Computed values

Au2O (space group Pn-3m) was studied in r2SCAN, where its volume equals 17.6 Å³ per atom.

monoclinic SiAs2Se5 (space group C2/m) was studied in r²SCAN+rVV10, where its volume equals 25.4 Å³ per atom.